{"compound": "Sc2GaAl", "space_group": "Fm-3m", "system": "(331) surface", "method": "r2SCAN+rVV10", "work function Φ [eV]": 3.9}